When Li2P3 in No. 12 (at 4.5 GPa) is calculated with PBE+D3(BJ), the average volume per atom is 16.4 Å3/atom.